Computed values

Within r2SCAN (VASP, relaxed), sample 6 of the Si/amorphous Ti<sub>0.50</sub>Si<sub>0.50</sub> junction with Si replaced by Al at site 5 of the film (neighbour shell of 6 Ti and 2 Si) is found to have an energy change on segregation from the bulk of -0.482 eV, a ΔSBH for electrons of 0.0313 eV and a change in volume relative to the undoped structure of 0.816 Å^3.
Within PET-MAD (a learned potential, unrelaxed), sample 3 of the a-Ti<sub>0.33</sub>(Si,Ge)0.67/Si<sub>0.5</sub>Ge<sub>0.5</sub> contact stack with P in place of Ge in the film (site 6, coordination shell of 3 Ti, 1 Ge and 2 Si) is found to have an energy change on segregation from the bulk of -0.458 eV.
Within PET-MAD (a learned potential, unrelaxed), the selenium dopant occupying germanium site 3 in atomic plane 1, surrounded by 1 Ti, 2 Ge and 1 Si atoms, in sample 2 of the interface between Si<sub>0.5</sub>Ge<sub>0.5</sub> and amorphous Ti<sub>0.33</sub>(Si,Ge)0.67 is found to have an energy change on segregation from the bulk of -1.34 eV.
Se for Si in plane 1 (site 1, with 2 Ti and 3 Si as neighbours) at a contact of amorphous Ti0.50Si0.50 on Si, sample 15 was studied in PET-MAD (a learned potential, unrelaxed), where its energy change on segregation from the bulk equals -1.76 eV.
Within HSE06+SOC, B substituting for Si in atomic layer 1 of the interface between amorphous Co<sub>0.50</sub>Si<sub>0.50</sub> and Si (site 3, coordinated by 3 Co and 2 Si, sample 4) is found to have an energy change on segregation from the bulk of -0.0356 eV and a ΔSBH for electrons of 0.288 eV.
Within PET-MAD (a learned potential, unrelaxed), S for Si in plane 1 (site 1, with 2 Ti and 3 Si as neighbours) at a contact of amorphous Ti0.50(Si,Ge)0.50 on Si0.5Ge0.5, sample 16 is found to have an energy change on segregation from the bulk of -1.50 eV.
Ga for Si in the film (site 11, with 6 Ti, 1 Ge and 2 Si as neighbours) at a contact of amorphous Ti0.50(Si,Ge)0.50 on Si0.5Ge0.5, sample 4 was studied in r2SCAN (VASP, relaxed), where its energy change on segregation from the bulk equals -0.0698 eV, its ΔSBH for electrons equals 0.0249 eV and its change in volume relative to the undoped structure equals 4.35 Å^3.
Within r2SCAN (VASP, relaxed), substitutional As on Ge site 6 (1 Ti, 1 Ge and 2 Si neighbors) in plane 1 of the amorphous Ti<sub>0.50</sub>(Si,Ge)0.50/Si<sub>0.5</sub>Ge<sub>0.5</sub> contact (wide sample 6) is found to have an energy change on segregation from the bulk of -1.45 eV, a ΔSBH for electrons of -0.120 eV and a change in volume relative to the undoped structure of 1.60 Å^3.
Within r2SCAN (VASP, relaxed), substitutional Sb on Si site 2 of plane 2, with 4 Si nearest neighbors, in sample 10 of an amorphous Ti<sub>0.50</sub>Si<sub>0.50</sub> contact to Si is found to have an energy change on segregation from the bulk of -0.624 eV, a ΔSBH for electrons of -0.250 eV and a change in volume relative to the undoped structure of 7.43 Å^3.
Within PET-MAD (a learned potential, unrelaxed), sample 15 of the Si/amorphous Ti<sub>0.50</sub>Si<sub>0.50</sub> junction with Si replaced by Ga at site 7 of the film (neighbour shell of 7 Ti and 1 Si) is found to have an energy change on segregation from the bulk of -0.0372 eV.
Within r2SCAN (VASP, relaxed), sample 1 of the a-Ti<sub>0.50</sub>(Si,Ge)0.50/Si<sub>0.5</sub>Ge<sub>0.5</sub> contact stack with B in place of Ge in the film (site 1, coordination shell of 1 Ti, 3 Ge and 1 Si) is found to have an energy change on segregation from the bulk of -0.114 eV, a ΔSBH for electrons of 0.258 eV and a change in volume relative to the undoped structure of -12.9 Å^3.
Within PET-MAD (a learned potential, unrelaxed), sample 3 of the Ge/amorphous Ni<sub>0.50</sub>Ge<sub>0.50</sub> junction with Ge replaced by Sb at site 2 of the film (neighbour shell of 2 Ni and 3 Ge) is found to have an energy change on segregation from the bulk of -0.731 eV.
Within HSE06+SOC, substitutional In on Si site 4 of plane 3, with 4 Si nearest neighbors, in sample 14 of an amorphous Ti<sub>0.50</sub>Si<sub>0.50</sub> contact to Si is found to have an energy change on segregation from the bulk of -1.30 eV and a ΔSBH for electrons of 0.219 eV.
Within r2SCAN (VASP, relaxed), substitutional B on Si site 1 of plane 4, with 4 Si nearest neighbors, in sample 23 of an amorphous Ti<sub>0.50</sub>Si<sub>0.50</sub> contact to Si is found to have an energy change on segregation from the bulk of -0.415 eV, a ΔSBH for electrons of 0.624 eV and a change in volume relative to the undoped structure of -11.2 Å^3.
Within PET-MAD (a learned potential, unrelaxed), Sn substituting for Si in atomic layer 1 of the interface between amorphous Ti<sub>0.50</sub>Si<sub>0.50</sub> and Si (site 3, coordinated by 3 Ti and 3 Si, sample 23) is found to have an energy change on segregation from the bulk of -0.214 eV.
the indium interstitial at site 1, surrounded by 1 Ge and 4 Si atoms, in an amorphous Ti<sub>0.33</sub>(Si,Ge)0.67 contact layer on Si<sub>0.5</sub>Ge<sub>0.5</sub> (sample 3) was studied in r2SCAN (VASP, relaxed, spin orbit: False), where its energy change on segregation from the bulk equals -0.952 eV, its ΔSBH for electrons equals -0.160 eV and its change in volume relative to the undoped structure equals 3.97 Å^3.